Simulation summary

Compound & System & Functional & Remark & E_B for F relative to F_i 4.7 Å into a-Si3N4 (E_F at GaN VBM, E_B > 0 bound) [eV] & Binding energy of F referenced to interstitial F (4.7 Å into the amorphous Si3N4), Fermi energy at mid-gap of GaN, positive = bound [eV] & F passivation (binding) energy vs. interstitial F at 4.7 Å depth in amorphous Si3N4, E_C − E_F = 0 in GaN, positive if bound [eV] \\
\hline
nitrogen vacancy with an added fluorine atom near the interface of Si3N4 deposited on the polar faces of GaN & depth 1.2 Å in a-Si3N4 from interface 1 with the Ga face (0001) of GaN & HSE06 & one site in one model; not checked against measurements & 4.31 & 2.82 & 0.60 \\